Computed values

When As_O in cubic indium oxide (charge state +3, As relaxed off-center, resembling an interstitial–vacancy pair, free-carrier scattering neglected) is calculated with HSE06 (partly with r²SCAN force constants) + T-matrix and Boltzmann transport (remark: the same calculation in r2SCAN missed its lab check on dopants that give free carriers; the defect's scattering is probably a little low; rough, as it's largely extrapolated to long waves), the lattice thermal conductivity at 300 K (1e21 defects/cm³) is 3.39 W/(m K). When interstitial O near the Al₂SiO₅/GaN(0001) interface (1.3 Å into the GaN from interface 2, the N face, (000-1), of GaN against Al2SiO5, bonded to 4 Ga at charge +2, bonded to 3 Ga at charge -2) is calculated with HSE06 (remark: one site in one model; a metastable level; includes a wider rearrangement of the stack; this method missed its lab check), the transition level above valence band of GaN (0/-1) is 2.79 eV, the transition level below conduction band of GaN (0/-1) is 0.42 eV, the transition level above valence band of amorphous Al2SiO5 (0/-1) is 3.74 eV, the transition level below conduction band of amorphous Al2SiO5 (0/-1) is 1.98 eV, the transition level above valence band of GaN (-1/-2) is 2.40 eV and the transition level below conduction band of GaN (-1/-2) is 0.81 eV. When diffusion of the Si self-interstitial along the Σ11 (113)[1-10] symmetric tilt grain boundary in fluorite CoSi2 is calculated with PBEsol (remark: not checked against measurements; may depend on the cell's width; the defect's lowest form includes an antisite, and might come apart), the migration barrier in the easiest direction minus the bulk's, plus the segregation energy is -1.73 eV. When an ordered monolayer of the phosphonic acid C2H7O3P (R-PO(OH)2 → RPO3H* + H*, R = ethyl, H* on a surface anion) on bare wurtzite ZnO(10-10) is calculated with optB88-vdW on rev-vdW-DF2 geometries (remark: this kind of calculation missed its lab check; at one density or more, a proton has passed between the heads, so the equation gives their average form; at one density or more, protons moved, so the layer isn't quite the equation's product), the packing density with the lowest energy per molecule (out of 2.39, 2.98 and 3.98) is 2.39 molecules/nm². When Ru(acac)3 adsorbed on Ru(0001) precovered with 3.1 C2H5 per nm² (1.59 nm² cell, acac: acetylacetonate) is calculated with RPBE//rev-vdW-DF2 (remark: the same calculation in rev-vdW-DF2 missed its lab check on clean surfaces), the adsorption energy (negative if bound) is 1.98 eV and the change in adsorption energy from the clean surface (positive if weaker) is 0.93 eV. When an In atom (bonded to 5 O and 1 H; to 6 O without the defect; 1.95 Å from the defect) at an O vacancy holding two H (charge 0; as two H on metals; the missing O was bonded to 4 In; nearest metals In at 2.2 Å, In at 2.2 Å, In at 2.3 Å, In at 2.4 Å and Ga at 3.7 Å) in amorphous indium gallium oxide with an atomic In:Ga ratio of 2:1 is calculated with LAK on r²SCAN geometries (remark: such values missed their lab check, which had only other elements; a learned potential made the glass), the quadrupole coupling C_Q of ¹¹⁵In is 227 MHz. We ran r2SCAN on an O atom (bonded to 2 In and 2 Zn; 3.60 Å from the defect) at interstitial H (charge -1; as a hydroxyl; nearest metals Ga at 2.5 Å, In at 2.6 Å, Zn at 2.6 Å, Zn at 3.0 Å and In at 3.1 Å) in a-In–Ga–Zn–O with cation ratio In:Ga:Zn = 3:2:1 (remark: not checked against measurements; a learned potential made the glass; it may ionize in a larger cell; metals trap two of the electrons, and in HSE06 such forms are almost never as stable as charge +1; includes a lasting rearrangement of the glass; without the cell's charged background, about 0.2 eV higher per unit of positive charge; with the core hole its sign may differ) and found that its initial-state O 1s binding-energy shift (relative to its element's mean in the defect-free film) is 0.00 eV and its initial-state O 1s binding-energy shift (relative to the same atom without the defect) is 0.00 eV. We ran ωB97X-D3(BJ) on the gas-phase protonolysis TS for GeCl₄ + HN(CH₃)₂ → GeCl₃N(CH₃)₂ + HCl (singlet PES) and found that its magnitude of the imaginary frequency is 92 cm-1 and its total Hirshfeld charge on the first reactant's atoms is -0.30 e. When Co diffusion along the Σ3(112)[1-10] symmetric tilt GB in fcc Cu is calculated with RPBE (remark: the same calculation in r2SCAN missed its lab check), the energy of the substitutional Co above the most stable state of Co there is 0.00 eV. When an ordered monolayer of the carboxylic acid C3H6O2 (R-COOH → RCOO* + H*, R = ethyl, H* on a surface anion) on clean (10-10) facet of GaN (coverage 4.06 molecules nm⁻², 2 per surface cell) is calculated with BEEF-vdW on rev-vdW-DF2 geometries (remark: not checked against measurements), the reaction energy per molecule (from the uncoated surface and the gas, negative if favourable) is -3.04 eV. When interstitial B in InAl3As4 (P-43m) (an ordered alloy, with the pure elements as reservoirs) is calculated with HSE06 (remark: a lower state may be missing; not checked against measurements), the formation energy with Fermi level in mid gap is 3.80 eV, the most stable charge with Fermi level in mid gap is 1 e, the formation energy with Fermi level at valence band top (charge +3) is 2.57 eV, the formation energy with Fermi level at valence band top (charge +1) is 2.73 eV and the formation energy with Fermi level at valence band top (charge -1) is 5.60 eV. We ran HSE06-D3(BJ)//r²SCAN+rVV10 on the reaction C3H8(g) → CH(CH3)2* + H* (dissociative adsorption; CH(CH3)2 goes to the Al atom and H to the N atom) at two top atoms that face each other across a trough (bare Al and bare N) on clean (10-10)-oriented AlN surface (A_cell = 1.23 nm²) (remark: not checked against measurements) and found that its adsorption energy before reaction (negative if bound) is -0.70 eV and its reaction energy (from the separated reactants to the product) is -1.21 eV. We ran PBE0-D3(BJ)/SMD//B3LYP-D4 with 12 explicit outer waters on the aqueous equilibrium [Ru(C3H4N2)(H2O)5]²⁺ + C3H4N2 ⇌ [Ru(C3H4N2)2(H2O)4]²⁺ + H2O (ligand, in any protonation state: imidazole) (remark: the same calculation in ωB97M-V/SMD missed its lab check; the method's mean absolute error on like measurements is 3.3 log units) and found that its log10 of the binding constant at 25 °C is 8.5. We ran harmonic transition-state theory on optB88-vdW//rev-vdW-DF2 on the bond-breaking step that turns adsorbed CH₃CHCH₃ into adsorbed CH₃CHCH₂ plus hydrogen adatom on Si/Ti-terminated Ti₅Si₃(0001) (remark: the same calculation in rev-vdW-DF2 missed its lab check on barriers; the program warned about an electronic state; the barrier may be too low, as DFT didn't follow the whole path) and found that its log10 of the forward rate constant in s⁻¹ (200 °C) is 5.1, its log10 of the forward rate constant in s⁻¹ (300 °C) is 6.4, its log10 of the forward rate constant in s⁻¹ (400 °C) is 7.4 and its log10 of the backward rate constant in s⁻¹ (300 °C, per site at unit coverages) is -2.2. When a Ga atom (bonded to 5 O; 3.55 Å from the defect) at an O vacancy holding one H (charge +1; as H on metal; the missing O was bonded to 1 In and 2 Ga; nearest metals Ga at 1.7 Å, In at 2.2 Å, Ga at 2.4 Å, In at 3.2 Å and Ga at 3.6 Å) in amorphous In-Ga oxide (In:Ga = 1:2) is calculated with LAK on r²SCAN geometries (remark: such values missed their lab check; a learned potential made the glass; the sign means little, as η is near 1), the quadrupole coupling C_Q of ⁷¹Ga is -13.8 MHz. We ran DD-PBE0 on HSE06 geometries on Rh on Hf's site in HfZrO4 (Pc) (polar orthorhombic phase, Hf and Zr in alternate (001) planes, charge -2, spin 1/2, about C1 symmetry, nucleus: Hf with 7 O at 2.07 to 2.24 Å, 3.55 Å from the atom with the most spin) (remark: hardly checked against measurements for such a metal; the isotropic part lacks core polarization) and found that its isotropic ¹⁷⁷Hf hyperfine coupling a is -1.12 MHz and its axial ¹⁷⁷Hf hyperfine coupling b (A∥ = a + 2b) is 0.21 MHz. When a nearest-neighbor Hᵢ–F_O pair in zircon (ZrSiO₄) (charge -1, spin 1/2, about C1 symmetry, nucleus: O with 1 Si at 1.61 Å and 2 Zr at 2.19 Å, 2.19 Å from the atom with the most spin, the lower in isotropic coupling's size of 2 such) is calculated with HSE06, the principal ¹⁷O hyperfine value (smallest in size) is -1.86 MHz, the principal ¹⁷O hyperfine value (middle in size) is 3.57 MHz, the principal ¹⁷O hyperfine value (largest in size) is 3.98 MHz and the core-polarization part of the isotropic ¹⁷O hyperfine coupling is 0.65 MHz. When one impact of a neutral 25 eV He atom on rearranged a-Si₃N₄ slab with NH₂ and NH species (incident at 90° to the surface plane, undeflected path 1.12 Å from N and 0.41 Å from Si, respectively 4.2 and 5.2 Å beneath the highest host atom, depth positive below that atom, target temperature 0 K) is calculated with r²SCAN molecular dynamics (remark: the pseudopotentials make the closest collision's repulsion too low; one trajectory, not a mean; a learned potential made the glass), the depth of the projectile (at 0.4 fs) is -0.85 Å, the depth of the projectile (at 2.2 fs) is -0.20 Å, the depth of the projectile (at 4.1 fs) is 0.45 Å, the depth of the projectile (at 6 fs) is 1.10 Å, the depth of the projectile (at 7.9 fs) is 1.75 Å and the depth of the projectile (at 9.8 fs) is 2.40 Å. When the band of the O-H stretch of hydrogen-bonded OH bonded to Si (one mode per cell) at the reacting site before the step O-H* + O-HfI3* → (O)2HfI2* + HI (earlier: HfI4 binds at O-H and loses I as HI) on a-SiO₂ (4.1 OH/nm²) (1.5 nm² per periodic cell) is calculated with PBEsol (remark: not checked against measurements; one small patch, and a learned potential made the glass), the infrared intensity (per cell, field normal to the surface) is 47 km/mol. We ran rev-vdW-DF2 on an ordered monolayer of the sulfonic acid C4H10O3S (R-SO3H → RSO3* + H*, R = butyl, H* on a surface anion) on bare TiO₂(110) in the rutile structure (coverage 3.49 molecules nm⁻², 2 per surface cell) (remark: sensitive to the slab's thickness) and found that its number of gauche bonds in the tails is 0 per cell, its mean number of bonds to the surface is 1.5 per molecule and its mean bond length from the molecule's O to the surface's Ti is 2.06 Å. When an O atom (bonded to 3 Zn at 1.91 to 1.95 Å) in amorphous gallium zinc oxide with an atomic Ga:Zn ratio of 1:2 (melt-quench model no. 4, without defects) is calculated with r²SCAN with semicore states (remark: such values missed their lab check; a learned potential made the glass), the quadrupole coupling C_Q of ¹⁷O is 2.57 MHz. We ran HSE06 on an Al vacancy near the interface of SiO2 on the polar faces of Al0.25Ga0.75N (5.8 Å into the Al0.25Ga0.75N from interface 1, the metal face, (0001), of Al0.25Ga0.75N against SiO2, at a site bonded to 4 N, Fermi level at the VBM of Al0.25Ga0.75N, against fcc Al) (remark: one site in one model; the defect moves or rebonds away from this site; not converged with the cell's size; an unsure charge correction; a hybrid's energy for a metal is a doubtful reference; not checked against measurements) and found that its formation energy (charge +4) is 5.70 eV and its formation energy (charge +3) is 6.01 eV. When N-on-O substitutional defect near the amorphous Al₂O₃/amorphous InGaZnO₄ heterointerface (6.6 Å into the amorphous InGaZnO4 from interface 2, at a site bonded to 2 Ga + 1 In + 1 Zn, Fermi level at the VBM of amorphous InGaZnO4, against N2 molecules and O2 molecules) is calculated with r2SCAN (remark: one site in one model; not checked against measurements), the formation energy (charge 0) is 4.75 eV. We ran r²SCAN+rVV10 on the reaction OH* + EtOH → OEt* + H2O (surface group's replacement) on OH-terminated amorphous InGaZnO₄ (6.9 OH nm⁻²) (A_cell = 1.16 nm²) (remark: one patch of a glass that a learned potential made) and found that its highest occupied level of the slab (before the step, relative to vacuum) is -5.86 eV, its lowest unoccupied level of the slab (before the step, relative to vacuum) is -3.99 eV and its change in the cell's outward dipole (at the transition state, from the surface before the step) is 0.41 e Å. We ran PBEsol on r²SCAN+rVV10 geometries on an orthorhombic (Pca2_1) Hf₀.₅Zr₀.₅O₂(001) ferroelectric capacitor with W(110) electrodes at zero bias (8 cation planes thick, ordered alloy, bcc W strained to fit the film, abrupt single-domain model, polarization counted from cubic fluorite, with Nb in place of all the outermost cations and 1/2 O added for each outermost cation at its top interface, polarized toward the top interface) (remark: not checked against measurements) and found that its shift of the top interface's electron barrier from the stoichiometric interface's is -0.36 eV. When an O atom (bonded to 1 In, 1 Ga and 1 Zn; 2.75 Å from the defect) at an O vacancy with one H 2.5 Å away (charge -1; as H on metal; the missing O was bonded to 2 In, 1 Ga and 1 Zn; the metals nearest to the vacant site are In at 1.6 Å, Ga at 1.7 Å, Zn at 2.3 Å, In at 2.6 Å and In at 3.5 Å) in a-In–Ga–Zn–O with cation ratio In:Ga:Zn = 2:3:1 is calculated with r2SCAN (remark: such values missed their lab check; a learned potential made the glass; metals trap two of the electrons, and in HSE06 such forms are almost never as stable as charge +1), the quadrupole coupling C_Q of ¹⁷O is 5.08 MHz and the field-gradient asymmetry η is 0.81. We ran r²SCAN+rVV10 on the band of the Si-Cl stretch of Cl bonded to Si (the higher in wavenumber of 2 such; one mode per cell) on (2×1)-reconstructed Si(100) surface with each dimer atom capped by a single Cl (1.2 nm² per periodic cell) and found that its mean length of the stretching bonds is 2.057 Å and its Cartesian force constant between the bond's two atoms (along the bond) is 14.9 eV/Å². When randomly placed Cr atoms on Mo sites in Mo (Im-3m) (25.0 per 100 lattice sites, begun with parallel moments, atoms at rest, averaged over directions, two spin channels in parallel) is calculated with PBEsol + Kubo-Greenwood (remark: spin mixing could raise it; functionals differ widely on it; from only two cells), the residual resistivity is 3.5 μΩ cm and the residual resistivity per defect concentration is 0.14 μΩ cm per % of sites. We ran RPBE on r²SCAN geometries on solute Pt atoms in tantalum nitride (P-6m2) (chemical-potential range limited by precipitation of the pure elements or by vacancies forming spontaneously, without other compounds as competing phases) (remark: the same calculation in r2SCAN missed its lab check; this route is in doubt) and found that its equilibrium activation energy of diffusion by N vacancies, from its most stable site (Ta-rich) is 7.98 eV and its equilibrium activation energy of diffusion by N vacancies, from its most stable site (N-rich) is 13.65 eV. We ran transition-state theory on r²SCAN+rVV10 on the reaction Si-O + H2S → Si-SH + H-O of one molecule with one Si-O bond in Si₂N₂O glass (one typical bond, r = 1.64 Å, θ(Si–O–Si) = 133°, nearest neighbors of attacked Si: 1 O and 3 N, of leaving O: 2 Si) (remark: not checked against measurements; a learned potential made the glass; other bonds change too; includes the molecule's move from another atom, where it may react more easily; the attacked bond doesn't fully break; no tunnelling or back reaction) and found that its log10 of the prefactor in s⁻¹ (including the zero-point term, 25 °C) is 13.6, its log10 of the rate constant in s⁻¹ (once the molecule is beside the bond, 400 °C) is -2.6, its log10 of the prefactor in s⁻¹ (including the zero-point term, 400 °C) is 13.4, its log10 of the rate constant in s⁻¹ (once the molecule is beside the bond, 900 °C) is 4.2 and its log10 of the prefactor in s⁻¹ (including the zero-point term, 900 °C) is 13.4. When Re_Nb in niobium disilicide (P6₂22) is calculated with r2SCAN, the Bader charge of Re is -0.53 e, the magnetic moment of Re is 0 μB, the relaxation volume is -6.0 Å³, the shortest Re-Si distance is 2.58 Å and the shortest Re-Nb distance is 3.26 Å. We ran LC-ωPBE-D3(BJ)/SMD//B3LYP-D4 on Si(OH)₃–CH₃ + OH⁻(aq) (Si–C cleavage, low-k SiCOH cluster model) (+1 explicit H2O, [etchant] = 1 M, associative route) (remark: this method missed its lab check; with so few waters the separated reactants lie too high, so the etchant seems too reactive) and found that its Gibbs energy of the reactant complex relative to the separated reactants (25 °C) is -10.7 kJ/mol, its Gibbs energy of the first transition state relative to the separated reactants (Si-O forms and H transfer, 25 °C) is 39.2 kJ/mol, its Gibbs energy of the intermediate relative to the separated reactants (adduct, 25 °C) is 15.7 kJ/mol, its Gibbs energy of the second transition state relative to the separated reactants (Si-C breaks and 2 H transfers, 25 °C) is 109.8 kJ/mol and its Gibbs energy of the product complex relative to the separated reactants (25 °C) is -107.9 kJ/mol.